DFT results

Within rev-vdW-DF2//r2SCAN+rVV10, an inhibitor layer of ethanol (bound by EtOH → C2H5O* + ½ H2) on bare Cu(111) (1.48 nm² cell) (remark: r2SCAN+rVV10 missed its lab check on layers' densities and losses) is found to have a θ$_{sat}$, until sites run out or further molecules gain over 0.5 eV less than the first of 4.7 molecules per nm².
A C atom (in CH3Al; bonded to 3 H and Al) of the adsorbed product of the step AlMe2* → AlMe* + Me* (earlier: AlMe3 monomer dissociates at its bond to Me) on clean amorphous InGaZnO$_{4}$ (adsorption density 0.86 nm⁻²) was studied in r2SCAN+rVV10 (remark: one small patch, and a learned potential made the glass; the product may have lower forms), where its distance from C to its nearest bonded H neighbour equals 1.09 Å, its largest bonded C–H distance equals 1.10 Å, its C-Al bond distance equals 1.94 Å and its height along the surface normal, measured from the adsorbate-free slab's topmost heavy atom equals 1.0 Å.
the gas-phase silylation reaction Ti(CH$_{3}$)Cl$_{3}$ + SiH$_{4}$ → Ti(SiH$_{3}$)Cl$_{3}$ + CH$_{4}$ was studied in ωB97X-D3(BJ), where its ΔS of reaction at 1 bar and 298 K equals 0.8 J/(mol K) and its ΣZPE(products) − ΣZPE(reactants) equals 8.0 kJ mol⁻¹.
The reaction AcOH → OAc* + H* (by O-H scission; AcOH = acetic acid) on bare Co(0001) (0.84 nm² cell, gas at 10 Pa) was studied in transition-state theory on optB88-vdW//r2SCAN+rVV10 (remark: r2SCAN+rVV10 missed its lab check on sticking probabilities), where its E$_{a}$(from adsorbed state, 250 °C) in the Arrhenius rate law equals 0.35 eV, its log10 of the first-order rate constant for reaction of the adsorbed species, in s⁻¹, at 250 °C equals 9.2, its log10(k$_{rev}$/s⁻¹) at 250 °C equals 2.6 and its decadic logarithm of the reaction probability per incident molecule at 250 °C equals -0.7.
the gas-phase reaction ZrMe(OMe)3 → Zr(OMe)3 + Me was studied in PBE0-D3(BJ), where its length of the Zr-C bond to the dissociating ligand before dissociation equals 2.242 Å, its total bond order to the leaving ligand (Wiberg-Mayer analysis) equals 0.84, its relaxed stretching force constant of the bond being broken equals 176 N/m, its total Bader charge of the departing ligand in the reactant complex equals -0.57 e and its electronic dissociation energy with fragments kept at their geometries in the reactant equals 351 kJ mol⁻¹.
Within r2SCAN-D4/SMD//B3LYP-D4, the aqueous reaction H2O + [Si(OH)3(OGa(OH)3)]⁻ → Si(OH)4 + [Ga(OH)4]⁻ (undissociated molecules at 1 mol/L in pure water, no explicit solvent) (remark: checked against only a few measurements) is found to have a reaction Gibbs energy Δ$_{r}$G at 25 °C of 20.0 kJ mol⁻¹.
Within r2SCAN+rVV10, the reaction Si-F + HBr → Si-Br + HF of one molecule with one Si-F bond in fluorinated silicate glass (SiOF) containing 7 at.% F (Si$_{36}$F$_{8}$O$_{68}$ cell) (single representative bond, r = 1.58 Å, attacked Si: r(Si-F) = 1.58 Å, r(Si-O) = 1.60/1.62/1.62 Å, leaving F: bound to 1 Si) (remark: not checked against measurements; the glass is a bond-switching model) is found to have an insertion energy of the intact molecule from the gas phase to a site beside the bond in the empty glass of -0.41 eV.
The etch step (*O)2SiF2 + HF(g) → (*O)SiF3 + *OH (HF breaking the Si-O back bond; once the site has reacted with 1 HF) on amorphous SiO2 with 1.4 free OH per nm² (at the Si that starts bonded to F at 1.58, F at 1.58, O at 1.59 and O at 1.60 Å, whose 1.60 Å bond breaks, 1.45 nm² cell) was studied in r2SCAN+rVV10 (remark: one patch of a glass that a learned potential made; one site of one small amorphous model; the surface is metastable, as it has a lower form), where its change in surface-normal dipole per cell with products adsorbed vs. the pre-reaction surface (outward positive) equals 0.10 e Å.
Within r2SCAN+rVV10//rev-vdW-DF2, the step SiCl(ad) + H(ad) → HCl(ad) + Si(ad) on the Ni termination of δ-Ni$_{2}$Si(100) in the b < a < c cell setting (remark: not checked against measurements; the surface itself rearranges) is found to have a reaction energy with each species adsorbed separately of 0.89 eV.
the elementary step SiH$_{2}$OH* + * → SiH$_{2}$* + OH* on Mo(110) was studied in optB88-vdW//rev-vdW-DF2 (remark: not checked against measurements), where its reaction energy with each species adsorbed separately equals -0.37 eV.
a two-atom system of uncharged Ga and Cs in free space (classical trajectories on the repulsive branch of the lowest potential curve found, at the stated c.m. energy) was studied in scalar-relativistic ωB97M-V (remark: not checked against measurements), where its diffusion cross section at 100 eV equals 4.96 Å², its diffusion cross section at 300 eV equals 3.02 Å², its diffusion cross section at 1000 eV equals 1.68 Å² and its diffusion cross section at 3000 eV equals 0.878 Å².
the reaction SiClI3* → SiI3* + Cl* on Si-terminated CoSi2(111) was studied in rev-vdW-DF2 (remark: this method missed its lab check), where its intrinsic activation energy of the surface step, from the adsorbed reactant equals 0.86 eV and its transition-state level on the energy profile, with the gas-phase reactant as zero equals 0.16 eV.
Within RPBE, the Σ3 (11-1)/(-1-15)[1-10] ATGB of CsCl-type RhAl (remark: not checked against measurements) is found to have a grain boundary energy of 0.899 J m⁻².
Within HSE06, O vacancy in amorphous HfO$_{2}$ stack with Pt(111) electrodes (in a-HfO$_{2}$, 7.9 Å from the outermost atomic plane of the electrode at interface 2, coordinated by 3 Hf, 9.9×10¹³ cm⁻²) (remark: one site in one model; run without spin) is found to have a charge state at the electrode Fermi level of 2 e, a defect-to-electrode electron transfer (Bader charge analysis) of 0.92 and a d$_{min}$(Hf–Hf) across the vacancy of 3.43 Å.
Within PBE0-D3(BJ)/SMD//B3LYP-D4, Si–Si scission by HF(aq) at Si(OH)$_{2}$-Si in a Si(100) cluster model (edge site, H-terminated Si10 cage) (plus 3 explicit H2O, etchant conc. 1 M, proceeding associatively) (remark: this method missed its lab check) is found to have a Gibbs free energy of association of the separated reactants into the reactant complex at 25 °C of 9.0 kJ mol⁻¹, a Gibbs free energy of the first transition state (Si-F bond formation and 2 H transfers) relative to the separated reactants at 25 °C of 56.7 kJ mol⁻¹, a free energy of intermediate 1 (adduct) at 25 °C with respect to the separated reactants of 56.6 kJ mol⁻¹, a ΔG(IM2) relative to isolated reactants (bond cleaved, new group on central atom, T = 25 °C) of 45.1 kJ mol⁻¹, a ΔG‡ of TS3 (step with 2 H transfers) with respect to the separated reactants at 25 °C of 44.5 kJ mol⁻¹ and a product-complex free energy at 25 °C, referenced to the free reactants of -68.9 kJ mol⁻¹.
Within PBE0-D3(BJ), gaseous TeH(nPr) is found to have a dipole moment of the molecule, μ of 1.47 D, a HOMO level of -6.08 eV, a calculated ε$_{LUMO}$ − ε$_{HOMO}$ of 5.40 eV, an E$_{ZPE}$ of 264.0 kJ mol⁻¹, a S°(298 K) of 342 J/(mol K) and a harmonic vibrational frequency of the most intense IR band of 2148 cm^-1.
Within r2SCAN, an extra Mo atom in amorphous phosphosilicate with eight Si per P (defect charge 0, ensemble average over cells) (remark: not checked against measurements; the glass is a bond-switching model; a lower path may be missing; an electronic state is unsure; a saddle is unconfirmed) is found to have a diffusion barrier for 10 Å of travel starting at the global-minimum site of 3.92 eV.
the Σ67 (337)[1-10] symmetric tilt grain boundary in fcc Rh was studied in r2SCAN (remark: this method missed its lab check; a lower structure may exist), where its grain boundary energy equals 1.164 J m⁻² and its area-normalized excess volume equals 0.20 Å.
a two-atom system of uncharged V and Ba in free space (ΔE = E$_{pair}$ − ΣE_atom, lowest electronic state identified) was studied in scalar-relativistic MP2 (remark: not checked against measurements; less sure, as one determinant describes the pair poorly), where its potential energy of interaction with the atoms 0.9 Å apart equals 261.0 eV, its potential energy of interaction with the atoms 1.4 Å apart equals 31.21 eV, its potential energy of interaction with the atoms 1.5 Å apart equals 20.43 eV, its potential energy of interaction with the atoms 1.6 Å apart equals 13.16 eV, its potential energy of interaction with the atoms 2 Å apart equals 1.610 eV and its potential energy of interaction with the atoms 2.2 Å apart equals 0.773 eV.
wz-AlN with a cation-site Lu concentration of 16.7% (0 GPa, Al$_{40}$Lu$_{8}$N$_{48}$ quasirandom supercell, single configuration, one polar domain) was studied in HSE06 (remark: the same calculation in r2SCAN+rVV10 missed its lab check), where its piezoelectric strain constant d$_{33}$ equals 10.0 pm/V, its piezoelectric strain constant d$_{31}$ equals -4.1 pm/V, its piezoelectric strain constant d$_{15}$ equals -3.1 pm/V and its effective d33,f of a film clamped by its substrate, along c equals 6.55 pm/V.
Within r2SCAN on HSE06 geometries, Fe on Sn's site in rutile SnO2 (P42/mnm) (charge 0, spin 2, about D2h symmetry, nucleus: O with 2 Sn at 2.03 to 2.04 Å and 1 Fe at 2.06 Å, 2.06 Å from the atom with the most spin, mean of 2 alike) is found to have a nuclear quadrupole coupling constant of ¹⁷O of 5.96 MHz and a ∫(ρ↑ − ρ↓) dV over the atom's Voronoi cell of 0.117 electrons.
Substitutional Sn on the Si site (Sn$_\text{Si}$) in β-silicon nitride (neutral defects, 1 × 10²⁰ cm⁻³, 300 K, RTA) was studied in r2SCAN + T-matrix and Boltzmann transport (remark: this method missed its lab check; may not be converged in the phonon mesh; this method makes the pure crystal's conductivity far too high), where its frequency below which phonons carry 50% of the heat equals 2.7 THz and its cutoff phonon mean free path for 50% accumulation of κ$_{lat}$ equals 130 nm.
Within optB86b-vdW, monolayer PtSe$_{2}$ sliding on monolayer SnS$_{2}$ from the antiparallel AbC AcB to the antiparallel AbC BaC configuration (site letters run upward, cations lowercase and anions uppercase, layers constrained to equal in-plane lattice constants) (remark: not checked against measurements; sensitive to the choice of valence shells) is found to have an interlayer binding energy (in AbC AcB stacking) of 21.34 meV/Å², a sliding barrier (out of AbC AcB stacking) of 24.74 meV per unit cell, a sliding barrier per area (out of AbC AcB stacking) of 2.099 meV/Å², a sliding barrier (out of AbC BaC stacking) of 12.97 meV per unit cell and a peak interlayer shear stress (out of AbC AcB stacking) of 431 MPa.
AlHCl(ads) → AlH(ads) + Cl(ads) on Al-terminated γ-TiAl(110) was studied in RPBE//rev-vdW-DF2, where its intrinsic activation energy of the surface step, from the adsorbed reactant equals 0.33 eV.
Within r2SCAN+rVV10, pseudomorphic Pt on bare MgO(100) (2 monolayers) is found to have a work function Φ of 5.75 eV, a shortest distance between the first layer and substrate O atoms of 2.31 Å, a QTAIM (Bader) charge per atom of the first layer of -0.14 e, a top-layer spin magnetic moment per atom (Hirshfeld, absolute value) of 0.53 Bohr magnetons and a surface d-band center vs. E$_{F}$, top layer of -2.02 eV.
wz-Al$_{0.75}$Sc$_{0.25}$N with O impurities on 6.25% of anion lattice sites, compensated by vacancies on 2.08% of cation lattice sites (no applied stress, one SQS realization with cell contents Al$_{35}$Sc$_{12}$N$_{45}$O$_{3}$) was studied in HSE06 (remark: the same calculation in r2SCAN+rVV10 missed its lab check), where its electromechanical coupling factor kt² equals 14.2 %.
B substituting for Ta in amorphous Ta$_{4}$N$_{5}$ (averaged over sites) was studied in PBEsol on r2SCAN geometries (remark: not checked against measurements; a learned potential made the glass), where its E$_{f}$ of the substitutional defect relative to bulk B and bulk Ta equals 1.51 eV.
Within LC-ωPBE-D3(BJ)/SMD//B3LYP-D4 with no outer waters and a literature proton hydration energy, the aqueous equilibrium [Co(C2H3N3)(H2O)5]³⁺ ⇌ [Co(C2H3N3)(OH)(H2O)4]²⁺ + H⁺ (ligand, in any protonation state: 1,2,4-triazole) (remark: the same calculation in ωB97M-V/SMD missed its lab check; the method's mean absolute error on like measurements is 4.1 log units) is found to have an acid dissociation constant (pKa) at 25 °C of -3.3.
Within TASK on r2SCAN geometries, In-doped Ge (Fd-3m, 3.4×10²⁰ cm⁻³, 0.781 at.% substitutional In) (periodic dopants in the neutral charge state, undoped r2SCAN lattice vectors, spin-orbit effects omitted, bottom of the conduction band taken at L) (remark: not checked against measurements) is found to have a Fermi level depth below the valence band maximum (undoped host, rigid-band approximation, same hole concentration) of 0.235 eV and a Fermi-level DOS of the undoped crystal in the rigid-band approximation (RBA) at the same hole density p of 2.3e+21 per eV per cm³.
Within detailed balance with unit sticking on RPBE//rev-vdW-DF2, Al(CH$_{3}$CH(CH$_{2}$)CH$_{3}$)F$_{2}$ adsorbate on CoAl(110) with mixed Al/Co termination (remark: the same calculation in rev-vdW-DF2 missed its lab check on binding energies) is found to have a log₁₀ of the desorption rate coefficient in s⁻¹ at 200 °C of 10.9, a log₁₀ of the desorption rate coefficient in s⁻¹ at 300 °C of 12.2 and a log₁₀ of the desorption rate coefficient in s⁻¹ at 400 °C of 13.0.
the second transition state for cleavage of the Si–N bond in the SiCN cluster model Si(NH$_{2}$)$_{3}$-NHCH$_{3}$ by OH⁻ in water (3 further explicit waters, etchant at 1 mol/L, associative path; at this point: H transfer) was studied in B3LYP-D4/C-PCM, where its r(Si–N_leaving) equals 1.928 Å and its magnitude of the unstable-mode frequency equals 732 cm^-1.
Within rev-vdW-DF2, the reaction Si(CH3)3(OC(CF3)(CHC(CF3)(O)))* → hfac* + Si(CH3)3* on Ru(0001) (hfac: hexafluoroacetylacetonate) (remark: not checked against measurements) is found to have a reaction energy with each species adsorbed separately of -0.01 eV.